Relaxed structures from a DFT study of S substituting for Sc at the coincidence interface of Al3Sc(111) with N-terminated wurtzite AlN(000-1)

They can include metastable forms and reference structures, such as a clean host or a free molecule. Learned potentials proposed many of the starting structures, and made any amorphous part.

A periodic cell (Al133N52SSc26), relaxed in r2SCAN with the first 42 atoms held:
212
Lattice="11.5584 0 0 -5.7792 10.0099 0 0.4357 -1.8215 26.6868" pbc="T T T"
Al 9.463 2.091 21.524
N 1.896 -0.734 21.646
N 5.02 0.044 21.645
N 8.093 0.797 21.587
N -0.288 1.554 21.588
N 5.932 3.157 21.632
N -2.54 3.924 21.591
N 0.586 4.606 21.641
N 3.678 5.422 21.628
N -1.651 6.96 21.646
N 4.521 8.515 21.634
N 2.839 2.342 21.706
N 6.767 6.238 21.708
N 1.432 7.695 21.701
Al 0.093 -0.245 22.242
Al 3.24 0.523 22.241
Al 6.345 1.363 22.238
Al 4.173 3.673 22.249
Al -1.172 5.153 22.244
Al 1.919 5.875 22.246
Al 4.947 6.727 22.242
Al -3.413 7.491 22.241
Al -0.34 8.261 22.237
Al 8.54 -0.987 22.253
Al 1.031 2.829 22.266
Al 7.252 4.425 22.26
Al 2.216 -0.417 24.783
Al 5.123 -0.433 24.786
Al 5.075 4.538 24.823
Al 2.209 4.629 24.821
Al -2.12 7.066 24.789
Al 3.72 7.064 24.816
Al 8.05 -0.421 24.884
Al 10.939 -0.405 24.853
Al 6.552 2.018 24.858
Al 0.74 2.106 24.886
Sc 3.612 2.074 24.883
Al 7.989 4.525 24.888
Al -0.712 4.599 24.859
Sc 6.587 7.032 24.88
Sc 0.801 7.121 24.885
Sc 9.444 2.069 24.973
Al 3.236 2.229 0.54
Al 4.674 4.723 0.525
Al 1.775 4.762 0.545
Al 0.331 7.248 0.528
Al 6.108 7.22 0.543
Al -1.113 9.742 0.538
Al 1.813 9.741 0.541
Al 4.693 9.749 0.524
Al -3.988 9.751 0.539
Sc 6.131 2.202 0.582
Al 9.034 2.226 0.578
Sc 0.368 2.26 0.582
Al 7.55 4.724 0.579
Al -1.106 4.76 0.582
Sc 3.235 7.243 0.579
Sc -2.581 7.252 0.583
Al 0.35 0.581 2.932
Sc 3.232 0.579 2.92
Al 6.128 0.572 2.925
Sc 9.024 0.57 2.924
Al 1.79 3.087 2.926
Al 4.677 3.073 2.924
Al 7.573 3.073 2.946
Sc 0.346 5.593 2.934
Al 3.227 5.586 2.929
Sc 6.111 5.575 2.925
Al -3.998 8.085 2.926
Al -1.107 8.085 2.929
Al 1.795 8.083 2.928
Al 4.679 8.081 2.929
Al -1.094 3.084 2.952
Al -2.55 5.583 2.95
Al 1.787 1.431 5.3
Al 4.68 1.421 5.292
Al 7.586 1.406 5.3
Al 10.461 1.418 5.319
Al 0.35 3.939 5.327
Sc 3.227 3.929 5.277
Al 6.12 3.915 5.298
Sc 9.019 3.921 5.335
Al -1.091 6.425 5.322
Al 1.786 6.427 5.324
Al 4.671 6.42 5.303
Al 7.557 6.417 5.303
Al -2.545 8.925 5.289
Sc 0.351 8.926 5.275
Al 3.237 8.923 5.303
Sc 6.125 8.924 5.295
Al 4.63 -0.231 7.628
Al 7.572 -0.265 7.659
Al 1.831 -0.182 7.685
Al 10.471 -0.214 7.684
Al 3.25 2.237 7.66
Sc 6.185 2.22 7.657
Sc 0.349 2.305 7.684
Al 9.043 2.267 7.723
Al 4.696 4.737 7.655
Al 7.564 4.759 7.691
Sc -2.603 7.254 7.656
Al 0.31 7.255 7.713
Sc 3.253 7.257 7.686
Al 6.118 7.299 7.692
Al -1.059 4.805 7.784
Al 1.781 4.779 7.774
Al 4.714 2.898 9.876
Al -1.354 8.212 9.926
Al 5.985 0.389 10.012
Al 0.462 0.718 9.962
Al 3.338 5.505 10.025
Al -2.583 5.568 10.039
Al 1.774 8.041 9.957
Al -4.078 8.331 10.029
Sc 8.94 0.586 10.091
Al 2.002 3.114 10.088
Al 7.601 3.09 10.123
Sc 6.167 5.657 10.069
Al 4.66 8.156 10.057
Al -1.05 3.191 10.169
S 0.217 6.209 11.289
Sc 3.238 0.519 11.963
Sc 0.118 -0.624 12.311
Al 0.793 2.487 12.334
Sc 3.953 3.797 12.298
Al -3.303 7.233 12.291
Sc 0.097 8.521 12.286
Al 6.316 1.62 12.351
Al 9.327 2.215 12.419
Al 7.249 4.367 12.449
Al -1.495 4.923 12.395
Al 4.858 6.586 12.422
Al 3.021 8.851 12.424
Al 2.174 6.237 12.457
N 3.237 0.523 14.155
N -3.424 7.433 14.248
N 6.366 1.313 14.305
N 0.972 2.817 14.26
N -1.207 5.142 14.291
N 1.894 5.921 14.335
N -0.3 8.259 14.334
N 0.13 -0.268 14.386
N 9.445 2.062 14.35
N 4.088 3.616 14.378
N 7.217 4.397 14.385
N 5.018 6.687 14.376
N 2.801 9.017 14.394
Al 1.94 -0.762 14.806
Al 4.999 0.045 14.813
Al 2.767 2.296 14.796
Al 5.876 3.11 14.848
Al 0.566 4.626 14.811
Al -1.629 6.958 14.805
Al 8.123 0.788 14.876
Al -0.344 1.527 14.862
Al -2.555 3.863 14.861
Al 3.673 5.41 14.892
Al 6.791 6.191 14.862
Al 1.464 7.727 14.878
Al 4.565 8.474 14.899
N 1.932 -0.757 16.723
N 4.999 0.039 16.727
N 2.776 2.307 16.713
N 0.573 4.631 16.727
N -1.653 6.952 16.724
N 8.123 0.803 16.805
N -0.333 1.563 16.789
N 5.895 3.108 16.757
N -2.54 3.868 16.791
N 3.671 5.416 16.786
N 6.796 6.202 16.761
N 1.449 7.716 16.77
N 4.564 8.483 16.792
Al 8.561 -1.02 17.296
Al 0.141 -0.256 17.262
Al 3.232 0.536 17.293
Al 6.323 1.319 17.283
Al 9.457 2.08 17.336
Al 1.027 2.845 17.277
Al 4.108 3.604 17.272
Al 7.22 4.404 17.278
Al -1.193 5.168 17.271
Al 1.891 5.922 17.301
Al 5.016 6.693 17.311
Al -3.421 7.464 17.294
Al -0.329 8.245 17.272
N 8.544 -1.029 19.196
N 0.14 -0.258 19.17
N 3.23 0.543 19.199
N 6.314 1.321 19.181
N 1.054 2.848 19.181
N 4.123 3.616 19.186
N 7.218 4.43 19.184
N -1.185 5.185 19.174
N 1.891 5.922 19.203
N 5.009 6.702 19.211
N -3.427 7.469 19.202
N -0.325 8.251 19.189
N 9.461 2.085 19.331
Al 1.909 -0.75 19.744
Al 5.001 0.03 19.742
Al 8.043 0.732 19.682
Al -0.215 1.532 19.68
Al 5.902 3.131 19.736
Al -2.565 3.989 19.681
Al 0.58 4.632 19.747
Al 3.676 5.413 19.733
Al -1.647 6.971 19.742
Al 4.553 8.495 19.737
Al 2.823 2.34 19.772
Al 6.775 6.218 19.772
Al 1.436 7.7 19.765

A periodic cell (Al133N52SSc26), relaxed in r2SCAN with the first 42 atoms held:
212
Lattice="11.5584 0 0 -5.7792 10.0099 0 0.4357 -1.8215 26.6868" pbc="T T T"
Al 9.463 2.091 21.524
N 1.896 -0.734 21.646
N 5.02 0.044 21.645
N 8.093 0.797 21.587
N -0.288 1.554 21.588
N 5.932 3.157 21.632
N -2.54 3.924 21.591
N 0.586 4.606 21.641
N 3.678 5.422 21.628
N -1.651 6.96 21.646
N 4.521 8.515 21.634
N 2.839 2.342 21.706
N 6.767 6.238 21.708
N 1.432 7.695 21.701
Al 0.093 -0.245 22.242
Al 3.24 0.523 22.241
Al 6.345 1.363 22.238
Al 4.173 3.673 22.249
Al -1.172 5.153 22.244
Al 1.919 5.875 22.246
Al 4.947 6.727 22.242
Al -3.413 7.491 22.241
Al -0.34 8.261 22.237
Al 8.54 -0.987 22.253
Al 1.031 2.829 22.266
Al 7.252 4.425 22.26
Al 2.216 -0.417 24.783
Al 5.123 -0.433 24.786
Al 5.075 4.538 24.823
Al 2.209 4.629 24.821
Al -2.12 7.066 24.789
Al 3.72 7.064 24.816
Al 8.05 -0.421 24.884
Al 10.939 -0.405 24.853
Al 6.552 2.018 24.858
Al 0.74 2.106 24.886
Sc 3.612 2.074 24.883
Al 7.989 4.525 24.888
Al -0.712 4.599 24.859
Sc 6.587 7.032 24.88
Sc 0.801 7.121 24.885
Sc 9.444 2.069 24.973
Al 3.223 2.214 0.539
Al 1.761 4.746 0.543
Al 4.662 4.709 0.528
Al 0.316 7.235 0.525
Al 6.093 7.204 0.544
Al -4.002 9.736 0.539
Al -1.126 9.727 0.539
Al 1.8 9.727 0.542
Al 4.678 9.733 0.523
Sc 0.354 2.245 0.585
Sc 6.115 2.186 0.579
Al 9.017 2.212 0.578
Al -1.121 4.746 0.58
Al 7.534 4.709 0.58
Sc -2.594 7.236 0.584
Sc 3.217 7.227 0.579
Sc 3.207 0.547 2.921
Al 6.101 0.542 2.925
Sc 8.998 0.54 2.924
Al 0.324 0.55 2.926
Al 4.655 3.044 2.928
Al 7.542 3.046 2.948
Al -1.124 3.058 2.947
Al 1.764 3.058 2.925
Sc 6.086 5.55 2.935
Sc 0.318 5.566 2.925
Al 3.206 5.558 2.929
Al 4.652 8.048 2.928
Al -4.024 8.053 2.927
Al -1.134 8.059 2.933
Al 1.766 8.058 2.93
Al -2.58 5.556 2.952
Al 1.75 1.378 5.294
Al 4.645 1.38 5.287
Al 7.544 1.372 5.3
Al 10.43 1.378 5.301
Al 0.31 3.902 5.303
Sc 3.195 3.885 5.276
Al 6.082 3.888 5.321
Sc 8.973 3.887 5.335
Al -1.138 6.386 5.317
Al 1.754 6.387 5.306
Al 4.641 6.38 5.323
Al 7.516 6.38 5.327
Al -2.59 8.88 5.301
Sc 0.31 8.888 5.294
Al 3.206 8.882 5.304
Sc 6.085 8.876 5.279
Al 3.202 2.16 7.628
Al 1.756 -0.268 7.667
Al 4.563 -0.288 7.683
Al 7.497 -0.318 7.692
Al 10.429 -0.269 7.659
Sc 6.115 2.163 7.65
Al 8.972 2.203 7.69
Sc 0.302 2.279 7.663
Al -1.169 4.73 7.725
Al 1.761 4.724 7.66
Al 4.66 4.687 7.716
Sc -2.631 7.193 7.685
Al 0.269 7.21 7.68
Sc 3.186 7.232 7.686
Al 7.466 4.721 7.785
Al 6.068 7.196 7.774
Al 0.445 0.664 9.887
Al 4.655 2.778 9.917
Al 5.919 0.363 10.033
Al 1.983 3.024 10.014
Al 7.56 3.014 10.029
Al 3.244 5.559 9.961
Al 1.703 8.004 10.047
Al -1.317 8.091 9.96
Al 4.662 8.182 10.031
Sc 8.893 0.541 10.073
Al -1.165 3.071 10.131
Sc 0.334 5.488 10.087
Al -4.16 8.217 10.083
Al -2.707 5.535 10.176
S 5.621 5.102 11.297
Sc 3.259 0.572 11.963
Sc 0.065 -0.458 12.313
Al 6.532 1.54 12.312
Sc 3.663 3.861 12.288
Al -3.007 7.477 12.318
Sc 0.03 8.46 12.296
Al 0.765 2.65 12.351
Al 7.587 4.251 12.399
Al -1.264 4.97 12.412
Al 1.93 6.243 12.409
Al 4.618 6.801 12.448
Al 2.968 8.963 12.437
Al 9.483 2.101 12.461
N 3.26 0.559 14.155
N -3.383 7.466 14.237
N 6.393 1.349 14.277
N 1.009 2.864 14.3
N 4.104 3.645 14.335
N 7.26 4.414 14.293
N -1.183 5.164 14.34
N 5.029 6.709 14.33
N 8.584 -0.969 14.4
N 0.155 -0.242 14.402
N 9.478 2.066 14.401
N 1.904 5.95 14.369
N -0.283 8.28 14.361
Al 1.963 -0.735 14.801
Al 5.022 0.076 14.805
Al 2.794 2.324 14.811
Al 5.897 3.147 14.808
Al 0.592 4.658 14.849
Al 6.818 6.209 14.804
Al -1.603 6.974 14.836
Al 8.14 0.813 14.896
Al -0.302 1.557 14.875
Al -2.52 3.878 14.863
Al 3.681 5.437 14.884
Al 1.479 7.745 14.89
Al 4.583 8.504 14.893
N 1.95 -0.74 16.721
N 5.018 0.064 16.722
N 2.802 2.328 16.721
N 5.915 3.134 16.726
N 6.811 6.214 16.719
N -1.64 6.971 16.743
N 8.133 0.818 16.817
N -0.31 1.58 16.804
N -2.532 3.885 16.792
N 0.588 4.648 16.758
N 3.692 5.432 16.779
N 1.464 7.735 16.782
N 4.577 8.495 16.785
Al 8.575 -1.006 17.301
Al 0.157 -0.242 17.26
Al 3.249 0.551 17.293
Al 6.335 1.344 17.281
Al 9.473 2.095 17.334
Al 1.047 2.861 17.288
Al 4.131 3.623 17.271
Al 7.233 4.423 17.273
Al -1.182 5.183 17.279
Al 1.908 5.94 17.305
Al 5.035 6.705 17.302
Al -3.412 7.477 17.287
Al -0.314 8.267 17.275
N 8.554 -1.02 19.199
N 0.147 -0.252 19.169
N 3.239 0.551 19.199
N 6.32 1.336 19.179
N 1.066 2.856 19.189
N 4.135 3.626 19.184
N 7.224 4.441 19.179
N -1.179 5.193 19.18
N 1.904 5.932 19.206
N 5.021 6.71 19.204
N -3.425 7.475 19.197
N -0.317 8.262 19.192
N 9.468 2.094 19.331
Al 1.915 -0.744 19.743
Al 5.008 0.04 19.744
Al 8.049 0.741 19.679
Al -0.208 1.539 19.679
Al 5.909 3.141 19.739
Al -2.559 3.996 19.682
Al 0.589 4.64 19.746
Al 3.685 5.422 19.733
Al -1.642 6.979 19.74
Al 4.561 8.502 19.737
Al 2.833 2.347 19.773
Al 6.782 6.226 19.774
Al 1.444 7.708 19.765

A periodic cell (Al133N52SSc26), relaxed in r2SCAN with the first 42 atoms held:
212
Lattice="11.5584 0 0 -5.7792 10.0099 0 0.4357 -1.8215 26.6868" pbc="T T T"
Al 9.463 2.091 21.524
N 1.896 -0.734 21.646
N 5.02 0.044 21.645
N 8.093 0.797 21.587
N -0.288 1.554 21.588
N 5.932 3.157 21.632
N -2.54 3.924 21.591
N 0.586 4.606 21.641
N 3.678 5.422 21.628
N -1.651 6.96 21.646
N 4.521 8.515 21.634
N 2.839 2.342 21.706
N 6.767 6.238 21.708
N 1.432 7.695 21.701
Al 0.093 -0.245 22.242
Al 3.24 0.523 22.241
Al 6.345 1.363 22.238
Al 4.173 3.673 22.249
Al -1.172 5.153 22.244
Al 1.919 5.875 22.246
Al 4.947 6.727 22.242
Al -3.413 7.491 22.241
Al -0.34 8.261 22.237
Al 8.54 -0.987 22.253
Al 1.031 2.829 22.266
Al 7.252 4.425 22.26
Al 2.216 -0.417 24.783
Al 5.123 -0.433 24.786
Al 5.075 4.538 24.823
Al 2.209 4.629 24.821
Al -2.12 7.066 24.789
Al 3.72 7.064 24.816
Al 8.05 -0.421 24.884
Al 10.939 -0.405 24.853
Al 6.552 2.018 24.858
Al 0.74 2.106 24.886
Sc 3.612 2.074 24.883
Al 7.989 4.525 24.888
Al -0.712 4.599 24.859
Sc 6.587 7.032 24.88
Sc 0.801 7.121 24.885
Sc 9.444 2.069 24.973
Al 3.246 2.21 0.54
Al 1.783 4.742 0.544
Al 4.683 4.704 0.525
Al 0.339 7.231 0.525
Al 6.116 7.201 0.542
Al -3.979 9.732 0.538
Al -1.104 9.723 0.539
Al 1.822 9.721 0.543
Al 4.699 9.729 0.527
Sc 0.378 2.24 0.581
Sc 6.138 2.183 0.58
Al 9.041 2.206 0.579
Al -1.099 4.739 0.58
Al 7.555 4.703 0.579
Sc -2.572 7.23 0.586
Sc 3.241 7.22 0.579
Al 0.363 0.546 2.929
Sc 3.25 0.542 2.921
Al 6.144 0.535 2.926
Sc 9.037 0.533 2.934
Al -1.081 3.046 2.949
Al 1.808 3.05 2.924
Al 4.695 3.036 2.931
Al 7.584 3.034 2.95
Al -2.538 5.544 2.947
Al 3.245 5.548 2.93
Sc 6.127 5.539 2.925
Sc 0.36 5.559 2.924
Al -3.982 8.047 2.925
Al 4.69 8.045 2.927
Al -1.09 8.053 2.925
Al 1.811 8.052 2.929
Al 1.809 1.37 5.288
Al 4.712 1.364 5.3
Al 7.602 1.355 5.325
Al 10.478 1.361 5.322
Al 0.366 3.884 5.301
Sc 3.254 3.872 5.292
Al 6.145 3.869 5.317
Sc 9.032 3.866 5.333
Al -1.082 6.381 5.298
Al 1.81 6.383 5.304
Al 4.696 6.373 5.303
Al 7.571 6.364 5.302
Al -2.522 8.874 5.293
Sc 0.377 8.878 5.277
Al 3.26 8.879 5.323
Sc 6.142 8.871 5.277
Al 1.855 -0.268 7.63
Al 4.68 -0.31 7.661
Al 10.496 -0.271 7.716
Al 3.294 2.133 7.681
Sc 6.19 2.169 7.682
Sc 0.393 2.252 7.655
Al -1.071 4.704 7.689
Al 1.853 4.687 7.69
Al 4.727 4.674 7.681
Al 7.591 4.668 7.724
Sc -2.581 7.168 7.661
Al 0.343 7.201 7.654
Sc 3.248 7.189 7.685
Al 6.133 7.209 7.66
Al 7.618 -0.307 7.773
Al 9.061 2.142 7.78
Al 0.592 0.686 9.924
Al -1.261 8.103 9.881
Al 4.757 2.858 9.956
Al 2.061 2.988 10.03
Al -1.074 3.075 10.037
Al 1.683 7.989 10.021
Al 4.671 8.08 9.959
Al -4.073 8.257 10.012
Al 6.065 0.334 10.081
Al -2.534 5.501 10.127
Sc 0.406 5.465 10.066
Al 3.32 5.522 10.053
Sc 6.185 5.592 10.089
Al 7.66 2.929 10.17
S 9.629 0.33 11.296
Sc 3.208 0.566 11.962
Sc 0.139 -0.713 12.295
Al 6.138 1.685 12.333
Al 0.732 2.861 12.306
Sc 3.773 3.835 12.299
Al -3.15 7.36 12.333
Sc -0.093 8.32 12.297
Al 9.399 2.449 12.401
Al 7.422 4.441 12.41
Al 1.859 6.136 12.422
Al 4.735 6.598 12.411
Al -1.238 5.163 12.451
Al 2.897 8.637 12.469
N 3.213 0.559 14.154
N 6.337 1.368 14.261
N 9.434 2.094 14.301
N 0.961 2.868 14.27
N 7.224 4.425 14.339
N -3.448 7.473 14.276
N 8.555 -0.973 14.354
N 0.115 -0.244 14.356
N 4.074 3.649 14.364
N -1.206 5.189 14.387
N 1.877 5.941 14.376
N 4.995 6.701 14.372
N -0.322 8.287 14.376
Al 1.919 -0.728 14.813
Al 4.982 0.081 14.799
Al 8.104 0.826 14.833
Al -0.35 1.557 14.83
Al 2.751 2.327 14.801
Al 5.866 3.16 14.838
Al 6.773 6.215 14.844
Al -1.655 6.995 14.847
Al -2.555 3.9 14.862
Al 0.56 4.658 14.867
Al 3.653 5.44 14.898
Al 1.438 7.744 14.886
Al 4.553 8.495 14.885
N 1.916 -0.73 16.727
N 4.991 0.07 16.719
N 2.768 2.331 16.715
N 5.89 3.135 16.744
N 8.112 0.823 16.77
N -0.345 1.583 16.769
N -2.553 3.883 16.791
N 0.568 4.649 16.768
N 3.664 5.433 16.793
N 6.786 6.217 16.751
N -1.669 6.982 16.756
N 1.443 7.74 16.776
N 4.55 8.505 16.778
Al 8.551 -0.996 17.292
Al 0.126 -0.233 17.258
Al 3.224 0.559 17.292
Al 6.317 1.343 17.273
Al 9.447 2.094 17.326
Al 1.016 2.859 17.284
Al 4.102 3.624 17.274
Al 7.213 4.425 17.282
Al -1.206 5.188 17.276
Al 1.887 5.944 17.311
Al 5.008 6.711 17.305
Al -3.439 7.486 17.297
Al -0.337 8.274 17.273
N 8.54 -1.013 19.191
N 0.132 -0.246 19.166
N 3.227 0.554 19.198
N 6.313 1.335 19.173
N 1.049 2.853 19.185
N 4.12 3.626 19.187
N 7.213 4.441 19.186
N -1.194 5.195 19.179
N 1.889 5.936 19.21
N 5.005 6.716 19.207
N -3.438 7.482 19.204
N -0.328 8.266 19.191
N 9.456 2.092 19.325
Al 1.903 -0.739 19.744
Al 4.999 0.042 19.742
Al 8.038 0.743 19.684
Al -0.221 1.54 19.682
Al 5.898 3.141 19.737
Al -2.57 3.997 19.682
Al 0.575 4.642 19.745
Al 3.673 5.424 19.732
Al -1.653 6.982 19.739
Al 4.548 8.506 19.737
Al 2.82 2.348 19.773
Al 6.769 6.229 19.774
Al 1.432 7.713 19.765

A slab (Al133N52SSc26, net moment 6.4 μB), relaxed in r2SCAN with the first 42 atoms held:
212
Lattice="11.5584 0 0 -5.7792 10.0099 0 0 0 37.7" pbc="T T F"
N 8.093 0.797 13.529
N -0.288 1.554 13.53
Al 9.463 2.091 13.466
N 9.018 3.924 13.533
N 5.02 0.044 13.587
N 2.839 2.342 13.647
N 5.932 3.157 13.574
N 0.586 4.606 13.583
N 3.678 5.422 13.57
N 6.767 6.238 13.65
N -1.651 6.96 13.588
N 1.432 7.695 13.643
N 4.521 8.515 13.576
N -3.883 9.276 13.588
Al 3.24 0.523 14.183
Al 6.345 1.363 14.18
Al 1.031 2.829 14.208
Al 4.173 3.673 14.19
Al 7.252 4.425 14.202
Al -1.172 5.153 14.186
Al 1.919 5.875 14.188
Al 4.947 6.727 14.184
Al -3.413 7.491 14.183
Al -0.34 8.261 14.179
Al 2.761 9.023 14.195
Al 5.872 9.765 14.184
Al -2.12 7.066 16.731
Al -3.563 9.593 16.725
Al -0.656 9.577 16.728
Al 6.552 2.018 16.8
Al 0.74 2.106 16.828
Sc 3.612 2.074 16.824
Al 5.075 4.538 16.765
Al 7.989 4.525 16.83
Al -0.712 4.599 16.801
Al 2.209 4.629 16.763
Sc 6.587 7.032 16.822
Sc 0.801 7.121 16.827
Al 3.72 7.064 16.758
Al 2.271 9.589 16.826
Al 5.16 9.605 16.795
Sc 9.444 2.069 16.915
N 3.24 0.551 6.542
N 4.124 3.631 6.534
N 1.892 5.927 6.54
N 5.008 6.716 6.501
N -3.432 7.481 6.542
N -0.328 8.248 6.52
N 6.351 1.312 6.554
N 0.998 2.846 6.589
N 7.237 4.399 6.554
N -1.213 5.17 6.565
N 2.786 9.017 6.559
N 5.895 9.795 6.614
Al 5.07 0.016 6.835
N 9.461 2.09 6.814
Al 0.519 4.604 6.849
Al -1.601 6.952 6.842
Al 4.616 8.488 6.845
Al 8.087 0.833 6.873
Al -0.296 1.562 6.859
Al 2.733 2.363 6.863
Al 5.918 3.054 6.857
Al 9.06 3.909 6.875
Al 3.721 5.473 6.853
Al 6.728 6.217 6.851
Al 1.394 7.744 6.859
Al -3.928 9.295 6.877
N 4.981 0.037 8.81
Al 9.453 2.083 8.833
N 2.842 2.329 8.798
N 5.895 3.166 8.797
N 0.591 4.684 8.816
N 3.657 5.402 8.799
N 6.806 6.215 8.793
N -1.682 6.985 8.814
N 1.465 7.715 8.797
N 4.523 8.494 8.816
N -3.842 9.263 8.815
N 8.104 0.757 8.889
N 8.976 3.917 8.889
N -0.307 1.581 8.966
Al 6.319 1.326 9.182
Al 1.042 2.874 9.187
Al -1.202 5.192 9.195
Al 5.001 6.709 9.203
Al -0.334 8.254 9.205
Al 5.893 9.767 9.173
Al 3.244 0.541 9.295
Al 4.125 3.63 9.287
Al 7.218 4.434 9.29
Al 1.899 5.936 9.291
Al -3.424 7.479 9.295
Al 2.779 8.988 9.296
N 6.309 1.343 11.149
N 3.227 0.55 11.217
N 1.07 2.87 11.163
N 4.128 3.632 11.203
N 7.208 4.443 11.202
N -1.181 5.19 11.159
N 1.904 5.939 11.21
N 5.007 6.704 11.169
N -3.436 7.475 11.218
N -0.317 8.253 11.179
N 2.762 8.981 11.209
N 5.909 9.738 11.152
Al 8.073 0.78 11.543
Al -0.273 1.557 11.46
N 9.448 2.096 11.456
Al 5.015 0.04 11.639
Al 9.009 3.947 11.551
Al 0.578 4.636 11.643
Al -1.644 6.965 11.642
Al 4.556 8.501 11.639
Al 2.809 2.349 11.679
Al 5.908 3.13 11.656
Al 3.682 5.429 11.652
Al 6.768 6.224 11.681
Al 1.436 7.714 11.678
Al -3.891 9.273 11.657
Sc 0.805 0.428 19.222
Al 3.675 0.388 19.17
Sc 6.566 0.368 19.219
Al 9.471 0.384 19.202
Al -0.662 2.932 19.204
Al 2.207 2.933 19.171
Al 5.118 2.895 19.153
Al 7.975 2.897 19.204
Sc -2.149 5.419 19.224
Al 0.766 5.409 19.151
Sc 3.669 5.409 19.224
Al 6.542 5.382 19.174
Al -3.548 7.926 19.172
Al -0.683 7.912 19.169
Al 2.255 7.909 19.17
Al 5.121 7.923 19.151
Sc 0.78 3.752 21.547
Al -0.653 1.237 21.567
Al 2.224 1.242 21.56
Al 5.111 1.233 21.552
Al 8.003 1.231 21.565
Al -2.115 3.748 21.568
Al 3.666 3.747 21.559
Sc 6.548 3.732 21.557
Al -3.563 6.243 21.563
Al -0.672 6.245 21.553
Al 2.233 6.241 21.556
Al 5.115 6.239 21.565
Al -4.994 8.747 21.561
Sc -2.108 8.746 21.556
Al 0.783 8.741 21.552
Sc 3.676 8.74 21.55
Al 0.78 2.07 23.917
Sc 3.669 2.073 23.927
Al 6.561 2.081 23.935
Sc 9.453 2.072 23.933
Al -0.664 4.571 23.928
Al 2.232 4.581 23.912
Al 5.11 4.58 23.918
Al 8.001 4.575 23.925
Al -2.114 7.074 23.919
Sc 0.778 7.08 23.911
Al 3.678 7.07 23.909
Al -3.559 9.578 23.918
Al -0.665 9.583 23.925
Al 2.226 9.584 23.923
Al 5.122 9.578 23.919
Sc 6.565 7.073 23.954
Sc 0.782 0.405 26.277
Al 3.656 0.375 26.285
Sc 6.571 0.423 26.274
Al 9.467 0.421 26.297
Al -0.687 2.894 26.322
Al 2.233 2.901 26.281
Al 5.12 2.935 26.29
Al 8.004 2.927 26.32
Sc -2.113 5.403 26.266
Al 0.786 5.421 26.268
Sc 3.669 5.42 26.284
Al 6.554 5.385 26.322
Al -3.542 7.915 26.337
Al -0.694 7.915 26.268
Al 2.227 7.911 26.261
Al 5.122 7.911 26.309
Al 4.979 1.303 28.49
Al 0.762 8.639 28.48
Al 8.206 1.383 28.645
Sc 0.814 3.739 28.581
Al -0.626 6.223 28.597
Sc 3.615 8.776 28.607
Al 2.222 1.231 28.695
Al 3.672 3.815 28.691
Al 7.908 6.25 28.659
Al 2.235 6.262 28.688
Al -4.993 8.705 28.683
Al -0.633 1.211 28.831
Sc 6.529 3.692 28.775
Al -2.067 3.763 28.775
Al 5.122 6.276 28.783
Sc -2.044 8.731 28.826
Al 6.509 0.42 30.429
Al -2.248 6.346 30.813
Sc 0.597 7.3 30.937
Al 5.163 9.324 30.919
Sc 3.853 2.077 30.959
Al 3.639 7.071 30.976
Al -3.857 9.708 31.032
Al 0.909 2.143 31.093
Al -0.426 4.538 31.074
Al 2.267 4.692 31.122
Al 4.948 4.712 31.054
S -1.982 8.488 31.656
